| Crystal | Symmetry | Case | Theory | Remark | Result |
|---|---|---|---|---|---|
| Al₂Pd | Fm3̄m | +3.6% (001) biaxial strain | PET-MAD-S 1.6 (machine-learned potential) | - | volume 17.8 Å³ per atom |
| AlAgMg₄ | I422 | - | HSE06 | - | calculated band gap Eg 0.00 eV |
| Cu₃NiZr₄ | P4/mmm | - | r2SCAN | - | density 7.505 g/cm³; mean nearest-neighbour (NN) spacing 2.797 Å; unit cell dimension a 3.250 Å; unit-cell parameter c 12.87 Å; first-shell ⟨d⟩ at the Zr site 2.920 Å |
| AuGeP₂ | I4̄2d | - | r²SCAN+SOC | - | volume 20.6 Å³ per atom |
| Li₂HF | C2/m | - | LDA | - | bulk modulus B 60 GPa |
| Cu₅Sr | F4̄3m | using the SrAu₅ cell parameters | mBEEF | doubtful: the cell isn't fully relaxed | D(E) averaged from about 0.2 eV below to about 0.2 eV above EF 0.463 states/eV per atom |
| Sr2IrZn | Amm2 | - | PBEsol | - | electrical resistivity at 300 K 23.5 μΩ cm |
| MoHfSi | Ima2 | - | HISS | - | D(E) averaged from about 0.2 eV below to about 0.2 eV above EF 0.356 states/eV per atom |
| NbWV2Ge2 | P4mm | - | HSE06 | - | lowest zone-center optical phonon frequency (negative if imaginary) 89.74 1/cm |
| Mg₄BeSe₅ | I4̄ | - | r2SCAN | - | ΔHf -1.34 eV/atom |
| As₂Sb₂S₃Se₃ | R3m | - | HSE06+D3(BJ) | - | volume 22.3 Å³ per atom |
| CdSiTeO6 | P312 | - | LAK | - | me* 0.33 mₑ |